Computed values

## monoclinic CoNi3Si8 (C2/m)
DFT (PBE) results
density of states within about 0.4 eV of the Fermi energy: 0.193 states/eV per atom

## trigonal PbHfCSn (P3m1)
DFT-LDA results
density of states within about 0.4 eV of the Fermi energy: 0.452 states/eV per atom

## hexagonal HfMoN2 (P-6), +3% uniaxial strain along [0001], other dimensions held
r2SCAN meta-GGA results
density of states within about 0.4 eV of the Fermi energy: 0.173 states/eV per atom

## Sn4Se5Te3 (Pm), on the lattice of W4Se5Te3
MS2 results
density of states within about 0.4 eV of the Fermi energy: 0.386 states/eV per atom